Q: What does r²SCAN+rVV10 with HSE06 band edges give for the NbRu(101)/Gd₂O₃(110) contact (remark: this method failed a lab check: a barrier's change between two metals on one substrate; 4f levels left out)?
A: The Schottky barrier height for electrons is 1.09 eV and the Schottky barrier height for holes is 4.30 eV.

Task: estimate the DFT (r2SCAN) result for the Mo₃Ge/InP(001) contact.
Answer: specific interface energy γi 0.84 J/m²

Q: What does DFT (r2SCAN) give for substitutional Sb on Ge or Si sites at the Ge/Si₀.₂₅Ge₀.₇₅(001) interface (2D concentration of 1.59×10¹⁴ atoms per cm²) (remark: the alloy is an ordered stand-in)?
A: The E(Ge site, 1st atomic layer of Ge) − E(main interface site) is 0.02 eV and the relative energy when substituting for Ge in the bulk-like region of Ge (main interface site = 0) is 0.03 eV.

Q: What does r²SCAN+rVV10 give for P-4m2 Ga2AsP(001) [zincblende (100)] on F-43m BeTe(100), fit 2 (remark: not checked against measurements)?
A: The valence band offset Ev(film) − Ev(substrate) is -0.30 eV and the conduction band offset Ec(film) − Ec(substrate) is -0.94 eV.

Task: estimate the DFT (r2SCAN) result for a-Zr₀.₆Si₀.₄O₂/4H-SiC (remark: a learned potential made the glass).
Answer: density ρ of the insulating film 3.829 g/cm^3 and ε∞ of the gate dielectric 3.316

Task: estimate the r²SCAN+rVV10 result for a Be(0001)/SrGa₂Te₄(010) junction (remark: this method failed a lab check: work of separation).
Answer: separation work 0.43 J/m²

Q: What does r²SCAN+rVV10 with HSE06 band edges give for the TaN(11-20) [P-6m2]/SrZnO₂(001) contact (remark: this method failed a lab check: a barrier's change between two metals on one substrate)?
A: The Schottky barrier height for electrons is 0.61 eV and the Schottky barrier height for holes is 3.25 eV.

Task: estimate the r²SCAN+rVV10 with HSE06 band edges result for P-421m AgYTe2(001) on Pa-3 MgTe2(100).
Answer: valence band offset Ev(film) − Ev(substrate) 0.26 eV and conduction band offset Ec(film) − Ec(substrate) -0.04 eV

Q: What does r²SCAN+rVV10 give for Pnma YScO3(001) on Pm-3m FeCo(110) (remark: this method missed its lab check)?
A: The high-frequency relative permittivity ε∞ of the film normal to the interface is 4.44.

Task: estimate the DFT (r2SCAN) result for a crystalline IrRu gate on a-Al₂O₃, with 2 O/nm² at the interface (remark: a learned potential made the glass).
Answer: work function of the separated electrode 5.742 eV and work of separation W_sep without relaxation 1.673 J/m²

Task: estimate the r²SCAN+rVV10 result for Ag(111) on Nb2C(01−12) (anti-CdI2 structure).
Answer: ideal work of separation (W_sep) 2.41 J/m², adhesion work (no more than twice the surface energy of the metal) 2.41 J/m², contact angle 18 deg and metal–substrate distance 2.01 Å

Task: estimate the DFT (r2SCAN) result for the TiNi/BeTe(110) contact.
Answer: specific interface energy γi 0.42 J/m²

Q: What does r²SCAN+rVV10 give for a RuAl(110)/LiAlSi(110) junction (remark: this method failed a lab check: work of separation)?
A: The separation work is 3.21 J/m².

Task: estimate the HSE06 + spin-orbit coupling result for Hg₀.₀₆₂₅Cd₀.₇₅Mg₀.₁₈₇₅Se₀.₃₁₂₅Te₀.₆₈₇₅/Hg₀.₄₃₇₅Zn₀.₀₆₂₅Mg₀.₅Se₀.₃₁₂₅Te₀.₆₈₇₅, strained to MgS₀.₁₂₅Te₀.₈₇₅ (001).
Answer: conduction band offset Ec(second layer) − Ec(first layer) -0.110 eV, valence band offset Ev(first layer) − Ev(second layer) 0.016 eV, calculated bandgap of the first layer 1.310 eV and calculated bandgap of the second layer 1.216 eV

Q: What does HSE06 + spin-orbit coupling give for Hg0.3125Zn0.6875S0.1875Se0.8125/Zn0.375Cd0.625S on GaAs(001)?
A: The conduction band offset Ec(second layer) − Ec(first layer) is 0.269 eV, the valence band offset Ev(first layer) − Ev(second layer) is 0.785 eV, the calculated bandgap of the first layer is 1.377 eV and the calculated bandgap of the second layer is 2.430 eV.

Q: What does HSE06 + spin-orbit coupling give for Ge/AlAs₀.₈₁₂₅P₀.₁₂₅Sb₀.₀₆₂₅, strained to Ge (110) (remark: this method failed a lab check: barrier for electrons)?
A: The conduction band offset Ec(second layer) − Ec(first layer) is -0.058 eV.

Q: What does a dielectric-dependent hybrid + spin-orbit coupling give for β-(Al₀.₁₂₅Ga₀.₈₇₅)₂O₃/β-Al₁.₂₅In₀.₅Ga₀.₂₅O₃, strained to β-Al₁.₂₅In₀.₅Ga₀.₂₅O₃ (−201) (remark: this method failed a lab check: barrier for holes)?
A: The valence band offset Ev(first layer) − Ev(second layer) is -0.052 eV.

Q: What does HSE06 + spin-orbit coupling give for InP/In₀.₅₆₂₅Ga₀.₄₃₇₅As₀.₈₁₂₅P₀.₁₈₇₅, strained to InP (001)?
A: The conduction band offset Ec(second layer) − Ec(first layer) is -0.231 eV, the valence band offset Ev(first layer) − Ev(second layer) is -0.388 eV, the calculated bandgap of the first layer is 1.384 eV and the calculated bandgap of the second layer is 0.766 eV.

Task: estimate the r²SCAN+rVV10 result for a Nb(110)/SrTiN₂(001) junction (remark: this method failed a lab check: work of separation).
Answer: separation work 1.66 J/m²

Task: estimate the DFT (r2SCAN) result for In in place of Si at the interface of NiSi(001) on Si(001) (1.12×10¹⁴ per cm²) (remark: an idealized interface; this method failed its lab check).
Answer: electron Schottky barrier height 0.63 eV and p-type SBH 0.15 eV

Task: estimate the hybrid DFT (HSE06) result for In_Ge substitutional impurity at the NiGe(001)∥Ge(001) interface (2D concentration of 1.03×10¹⁴ atoms per cm²) (remark: the Fermi level reaches a band edge; a coarse k-mesh; this method puts another site lower; an idealized interface; the same calculation in r2SCAN failed its lab check).
Answer: change in the conduction-band Schottky barrier with dopant segregation (doped − undoped) 0.01 eV

Task: estimate the r²SCAN+rVV10 with HSE06 band edges result for I4/mcm W2B(101) on F-43m ZnTe(110) (remark: this method failed a lab check: a barrier's change between two metals on one substrate).
Answer: Schottky barrier height for electrons 1.12 eV and Schottky barrier height for holes 0.91 eV

Task: estimate the DFT (r2SCAN) result for the MgAu/diamond(110) contact.
Answer: specific interface energy γi 4.48 J/m²

Task: estimate the r²SCAN+rVV10 result for I41/amd Mo2N(101) on C2/m TaSb2(001).
Answer: separation work 3.90 J/m², closest atomic contact across the interface 2.47 Å and contact potential difference V_CPD -0.02 eV